DFT results

In2GaAlN4 (No. 156) (biaxial ε∥ = +1.5%, (11-20) plane) was studied in DFT (PBE), where its effective mass of electrons equals 0.07 m_0.